formula; symmetry; theory; result
CdTe2O5; C2/c, #15; WC; calculated band gap 2.08 eV
SrRu2O6; P-31m, #162; GGA-PBEsol; "arithmetic mean of the Voigt and Reuss shear moduli 38.47 GPa; Young's modulus (Voigt–Reuss–Hill average) 102.4 GPa; C11 220.6 GPa; C12 139.1 GPa; C13 60.41 GPa; C33 90.85 GPa"
NbPt2Co; P4/mmm, #123; GGA-PBEsol; "C13 200.3 GPa; C33 421.5 GPa; C44 153.2 GPa; ν_H 0.287; aggregate compressional wave velocity V_P 5.383 km s⁻¹; transverse wave speed c_T in a polycrystalline solid 2.944 km s⁻¹"
Hf3SnS7Se; P3m1, #156; MACE-MPA-0+D3(BJ) (machine-learned potential); bulk modulus 33 GPa